Computed values

| Compound | Symmetry | Case | Theory | Remark | Result |
|---|---|---|---|---|---|
| reaction Me-amd* + HI* → HMe-amd* + I* on Rh(111) | - | HMe-amd: N,N'-dimethylacetamidine, Me-amd: N,N'-dimethylacetamidinate | harmonic transition-state theory on r²SCAN+rVV10//rev-vdW-DF2 | the same calculation in rev-vdW-DF2 missed its lab check on barriers; the slab's lower magnetic state isn't used | log10(k_f/s⁻¹) at 200 °C, per site at unit coverages 10.3; log10(k_f/s⁻¹) at 300 °C, per site at unit coverages 10.5; log10(k_f/s⁻¹) at 400 °C, per site at unit coverages 10.7; log10 of the reverse rate coefficient in s⁻¹ per surface site at 300 °C, for unit coverages of the reacting species -4.5 |
| silicon (100)-(2×1) with a single chlorine on each dimer atom | - | etch step (*Si)2SiCl2 + HCl(g) → (*Si)SiCl3 + *SiH (HCl breaking the Si-Si back bond; once the site has reacted with 1 Cl2), 1.18 nm² surface cell | HSE06-D3(BJ)//r²SCAN+rVV10 with a ωB97M-V cluster correction | not checked against measurements; includes the strain of a crowded layer | reactant adsorption energy before reaction (negative means binding) -0.17 eV; E(product) − E(separated reactants) -1.25 eV |
| gas-phase protolysis Ru(C2H5)Cp(CO)2 + HCOOH → Ru(HCOO)Cp(CO)2 + C2H6 | - | - | PW6B95-D3(BJ) on a saddle from the learned potential OrbMol-v2 | not checked against measurements; DFT didn't confirm this saddle | electronic energy of the transition state for step 2 of 2 on the singlet pathway relative to the separated reactants 95.6 kJ mol⁻¹ |
| methylated amorphous SiO2 (a model of SiOCH), with 2.8 Si-CH3 and 1.4 OH per nm² | - | reaction WF6 → WF5* + F* (opening one of the surface's Si-O bonds), 1.45 nm² cell | rev-vdW-DF2//r²SCAN+rVV10 | not checked against measurements; one patch of a glass that a learned potential made; the slab may have a lower form | ΔE_rxn (separated reactants → adsorbed products) 0.25 eV |
| indium gallium oxide (amorphous, 1 In per 1 Ga) | - | Ga atom (bonded to 4 O; to 5 O without the defect; 2.65 Å from the defect) at an O vacancy holding one H (charge -1; as H on metal; the missing O was bonded to 3 In and 1 Ga; nearest metals Ga at 1.7 Å, In at 1.8 Å, In at 2.5 Å, Ga at 3.6 Å and Ga at 3.7 Å) | LAK on r²SCAN geometries | such values missed their lab check; a learned potential made the glass; metals trap two of the electrons, and in HSE06 such forms are almost never as stable as charge +1 | C_Q(⁷¹Ga) 26.7 MHz |
| hafnon (HfSiO4) | - | Cu on the Hf site (Cu_Hf), ground-state structure at each charge state q | DD-r²SCAN | the supercell may bias an open shell's anisotropy; not checked against measurements | minimum principal component of the elastic dipole tensor, charge state -2, Fermi level at the valence band maximum (positive for expansion) -2.7 eV; intermediate principal value of the elastic dipole tensor (positive = expansive) for charge state -2, Fermi level at the VBM -0.4 eV; largest principal value of the elastic dipole tensor in charge state -2 with the Fermi level at the VBM (positive for lattice expansion) 9.9 eV |
| AlH2Cl adsorbed on Al-terminated theta-CuAl2(001) | - | - | detailed balance with unit sticking on RPBE//rev-vdW-DF2 | the same calculation in rev-vdW-DF2 missed its lab check on binding energies | log₁₀ of the desorption rate coefficient in s⁻¹ at 200 °C 3.8; log₁₀ of the desorption rate coefficient in s⁻¹ at 300 °C 6.1; log₁₀ of the desorption rate coefficient in s⁻¹ at 400 °C 7.6 |
| amorphous In-Zn oxide (In:Zn = 1:3) | - | H atom (neighbours In at 1.73 Å (which has 5 O), Zn at 1.73 Å (3 O); nearest O at 2.23 and 2.53 Å) at an O vacancy holding one H (charge -1; as H on metal; the missing O was bonded to 3 In and 1 Zn; nearest metals In at 1.7 Å, Zn at 2.0 Å, Zn at 2.2 Å, Zn at 2.7 Å and Zn at 3.0 Å) | r²SCAN | such values missed their lab check, which had only other elements; a learned potential made the glass; it may ionize in a larger cell; metals trap two of the electrons, and in HSE06 such forms are almost never as stable as charge +1 | NQCC C_Q for ²H 0.082 MHz; EFG asymmetry parameter η 0.19 |
| elementary step Al(CH3)I2* + * → Al(CH3)I* + I* on Mo(110) | - | - | RPBE//rev-vdW-DF2 | this method puts whole depositions too far uphill; a bond is so stretched that an adsorbate may be little more than its pieces; a pose with a barely broken bond is lower; an adsorbate has partly split | reaction energy with each species adsorbed separately -0.25 eV |
| ScZn2 | P6_3/mmc, No. 194 | after r2SCAN structural relaxation | LAK | - | a-axis ρ₀λ figure of merit in the constant-mean-free-path approximation 14.4 ×10⁻¹⁶ Ω m²; resistivity–mean free path product for transport along c, constant-λ approximation 18.7 ×10⁻¹⁶ Ω m²; resistivity times electron mean free path (same λ for all states, from the directional mean of the conductivity) 15.6 ×10⁻¹⁶ Ω m² |
| Ni(CH3N(CH3)CH2C(CH3)O)(dmap) adsorbed on Ni-terminated δ-Ni2Si(100) (axes b < a < c) | - | dmap: 1-dimethylamino-2-propoxide | r²SCAN+rVV10//rev-vdW-DF2 | the same calculation in rev-vdW-DF2 missed its lab check | E_form (ref. Ni(s), CH4(g), H2O(g), NH3(g), H2(g)) 7.54 eV |
| isolated neutral Ni–Sn diatomic system | - | lowest state found, a positive value means Sn is the positive end of the dipole | scalar-relativistic r²SCAN | - | electric dipole moment at an internuclear distance of 1.3 Å -0.57 D; electric dipole moment at an internuclear distance of 1.4 Å 0.50 D; electric dipole moment at an internuclear distance of 1.5 Å 0.24 D; electric dipole moment at an internuclear distance of 1.6 Å -0.03 D; electric dipole moment at an internuclear distance of 1.8 Å -0.32 D; electric dipole moment at an internuclear distance of 2 Å -0.40 D |
| InGaZnO4 (R3m) with W on 11.1% of the Ga sites (1.4×10²¹ cm⁻³) | - | crystal with Ga and Zn in separate layers, periodic array of neutral dopants, at the undoped r2SCAN lattice, site symmetry m, no spin-orbit coupling | r²SCAN | not checked against measurements; another form is close in energy, and other methods may prefer it | W-projected weight of the conduction-band edge 1.2 %; energy of the minority-spin conduction band edge relative to the majority-spin edge 0.034 eV |
| a single Ru adatom on Cu(100) with a quarter monolayer of I | - | - | transition-state theory on PBEsol with r²SCAN+rVV10's prefactor | not checked against measurements; the added element's arrangement is assumed | k_hop per path along the easiest direction (T = 25 °C) 0.00088 s⁻¹; k_hop per path along the easiest direction (T = 100 °C) 1.2 s⁻¹; k_hop per path along the easiest direction (T = 250 °C) 4600 s⁻¹; k_hop per path along the easiest direction (T = 400 °C) 450000 s⁻¹ |
| the gas-phase dissociative electron attachment e⁻ + (SiMe2OMe)2O → CH3OSi(CH3)2OSi(CH3)2OCH2⁻ (rearranged) + H | - | parent molecule: 1,3-dimethoxytetramethyldisiloxane | r²SCAN-D4//ωB97X-D3(BJ) | not checked against measurements | thermochemical threshold at 0 K 2.51 eV |
| gas-phase TS connecting the reactants WCl5 and SiH(NH2)3 with the products WHCl4 and SiCl(NH2)3 | - | doublet path; second reactant: a molecular model of a hydride on nitride; surface modeled: silicon nitride | ωB97X-D3(BJ) | another of the model's groups binds in the highest saddle, which may lie too low | integrated spin density on the atoms of reactant 1 0.98 |
| OH-terminated wurtzite ZnO(0001) with a bridging hydroxyl density of 5.6 nm⁻² | - | reaction OH* + BuSH → SBu* + H2O (BuSH = butanethiol), 1.08 nm² supercell, gas pressure 10 Pa | transition-state theory on r²SCAN+rVV10 | this method missed its lab check on sticking probabilities; an upper limit; no saddle was found; the polar slab has an unscreened field; with estimated vibrations | log10 of the reactive sticking probability at 250 °C 0.0 |
| reaction of gaseous TiI4 with 8 SiH3Cl(g) to give solid TiSi2, 4 SiCl2(g), 2 SiI2(g) and 12 H2(g) | - | - | rev-vdW-DF2 | this method missed its lab check, putting depositions too far uphill | reaction energy from total electronic energies 7.48 eV; free energy change of the reaction at 200 °C, 1 bar of each gas 1.59 eV; free energy change of the reaction at 300 °C, 1 bar of each gas 0.51 eV; free energy change of the reaction at 400 °C, 1 bar of each gas -0.60 eV |
| substrate-free ZrO2 film with a thickness of 5 cation layers, cut parallel to the (111) plane of the polar Pca21 crystal | - | polar direction c, 46 Å² surface cell with 1 F⁻ attached to the positive face and 1 O exchanged for F on the negative face | r²SCAN+rVV10 | not checked against measurements | mean bond length of F bound to 1 cation (at the polarization's positive face) 1.98 Å; mean Bader charge of F bound to 1 cation (at the polarization's positive face) -0.75 e; ⟨M–O⟩ bond length of 2-coordinated O at the positive polar (P⁺) termination 2.00 Å; avg. Bader charge of O (CN = 2, +P surface) -1.25 e; ⟨M–O⟩ bond length of 3-coordinated O at the positive polar (P⁺) termination 2.18 Å; avg. Bader charge of O (CN = 3, +P surface) -1.33 e |
| amorphous In-Ga oxide (In:Ga = 2:1) | - | O atom (bonded to 2 In and 1 Ga; 3.64 Å from the defect) at an O vacancy holding two H (charge +2; as one H on metal and a hydroxyl; the missing O was bonded to 3 In and 1 Ga; nearest metals In at 2.1 Å, Ga at 2.1 Å, In at 2.4 Å, In at 2.6 Å and In at 3.3 Å) | LAK on r²SCAN geometries | such values missed their lab check; a learned potential made the glass | nuclear quadrupole coupling constant C_Q of ¹⁷O 4.77 MHz |
| amorphous In-Ga-Zn oxide (In:Ga:Zn = 5:1:6) | - | O atom (bonded to 2 In and 2 Zn; 3.69 Å from the defect) at an O vacancy holding one H (charge -1; as H on metal; the missing O was bonded to 3 In; nearest metals In at 1.9 Å, In at 2.2 Å, In at 2.4 Å, In at 2.5 Å and Ga at 3.6 Å) | HSE06 on r²SCAN geometries | such values missed their lab check; a learned potential made the glass; it may ionize in a larger cell; metals trap two of the electrons, and in HSE06 such forms are almost never as stable as charge +1; includes a lasting rearrangement of the glass | nuclear quadrupole coupling constant C_Q of ¹⁷O -2.39 MHz |
| unsupported 6-cation-layer HfO2 (100) slab cleaved from the monoclinic P21/c phase | - | surface peroxide formed by adding 1 O to each face of the 27 Å² cell | r²SCAN+rVV10 | not checked against measurements | average bond length of 2-fold coordinated O at the surface with the higher vacuum level 1.95 Å; mean QTAIM charge of O coordinated by 2 cations at the surface with the higher vacuum level -1.17 e; average bond length of 4-fold coordinated O at the surface with the higher vacuum level 2.21 Å; mean QTAIM charge of O coordinated by 4 cations at the surface with the higher vacuum level -1.36 e; mean bond length of peroxide O bound to 1 cation (at the face with the higher vacuum level) 1.97 Å; mean Bader charge of peroxide O bound to 1 cation (at the face with the higher vacuum level) -0.55 e |
| indium-doped wurtzite AlN (33.3% of cation sites) | - | (0001) film, 0% epitaxial strain, one Al32In16N48 SQS supercell | r²SCAN | the same calculation in r2SCAN+rVV10 missed its lab check | kt² 4.9 % |
| hexagonal MoSi2 | - | H interstitial (H_i) | r²SCAN with HSE06 band edges | this method missed its lab check | maximum stable charge state, q_max 1 e; lowest stable charge state 0.00 e |
| the aqueous equilibrium [Cu(C6H4O2)(H2O)2] ⇌ [Cu(C6H4O2)(OH)(H2O)]⁻ + H⁺ | - | ligand, in any protonation state: catecholate | r²SCAN-D4/SMD//B3LYP-D4 with no outer waters and a literature proton hydration energy | the same calculation in ωB97M-V/SMD missed its lab check; the method's mean absolute error on like measurements is 4.0 log units; a ligand is largely a radical, so the oxidation state is only formal | acid ionization constant (pK_a) at 25 °C 5.2 |
| PtAl | P2_13, No. 198 | substrate-free layer, 1.22 nm thick, parallel to the (100) plane, 10 atomic planes, top and bottom Al/Pt-terminated and truncated 0.92 Å above the next Al/Pt plane | PBEsol + non-self-consistent spin-orbit coupling on rescaled r²SCAN geometries | - | density of states at the Fermi level 0.238 states/(eV atom) |
| the gas-phase dissociative ionization e⁻ + HfF2Cl → HfFCl + F⁺ + 2 e⁻ | - | - | CCSD(T)//ωB97X-D3(BJ) | not checked against measurements; spin-contaminated | thermochemical threshold at 0 K 24.06 eV |
| YCu2Sn2 | P4/nmm, No. 129 | after r2SCAN structural relaxation | r²SCAN+SOC + Boltzmann transport with a constant mean free path | the same calculation in r2SCAN missed its lab check | effective carrier density derived from the magnitude of the averaged Hall coefficient at 295 K 2.63 ×10²² cm⁻³; ratio of Hall mobility to mean free path (in nm) at 295 K 1.42 cm² V⁻¹ s⁻¹ |
| O-vacancy defect near the interface between Al2O3 and Ge(001) | - | depth 3.5 Å in a-Al2O3 from interface 1, top Ge(001) face/Al2O3, site bound to 3 Al | HSE | one site in one model | total spin magnetization in charge state +1 1 μ_B; minimum aluminum–aluminum separation across the vacancy in the +1 charge state 2.83 Å; maximum on-site spin moment from Hirshfeld partitioning, on Al, charge state +1 0.28 μ_B |
| cleavage of the Si–N bond of Si(OH)2-NH in cyclic Si(OH)2NH(SiH2NH)3, a cluster model for silicon nitride, by aqueous HF2⁻ | - | 1 M etchant, 3 more waters treated explicitly, associative channel | ωB97M-V/C-PCM//B3LYP-D4 | this method missed its lab check; ωB97M-V's Si-N barriers are far below those from measured etch rates | ΔG‡ at 25 °C (maximum rise in G from the reactants or any prior minimum) 47.5 kJ mol⁻¹; log10 of the per-bond transition state theory rate in s⁻¹ at 25 °C in 1 M etchant 4.5 |
| c-BN | - | native B interstitial (B_i), ground-state structure at each charge state q | r²SCAN | not checked against measurements | Ω_rel for q = +1 with E_F at the valence-band maximum 11.3 Å3; relaxation volume for q = +1, E_F at the CBM 11.9 Å3; min. slope of formation energy vs. (001) biaxial tensile strain across orientational variants of the defect, q = +1, E_F = VBM -557 meV/%; maximum dE_f/dε over defect orientations for biaxial tensile strain in the (001) plane, q = +1, E_F at the VBM -191 meV/%; strain sensitivity of the defect formation energy under [110] uniaxial tensile stress, signed minimum over orientations (q = +1, Fermi level at VBM) -280 meV/%; max ∂E_form/∂ε for [110] uniaxial stress, tension positive, maximum taken over orientations, charge state q = +1, ε_F = VBM -96 meV/% |
| Ca-doped wurtzite Al0.75Sc0.25N with 6.25% cation substitution and compensating N vacancies on 2.08% of N sites | - | zero stress, one Al33Sc12Ca3N47 special quasirandom structure (SQS) | HSE | not checked against measurements | a-axis lattice parameter 3.280 Å; c 4.961 Å |